Ga$_5$N$_2$P$_2$As [#44] by LDA => volume per atom 16.3 Å3/atom
SnZnTe$_2$ [#156] by rVV10 (remark: without LO-TO splitting) => highest optical phonon frequency at Γ 193 1/cm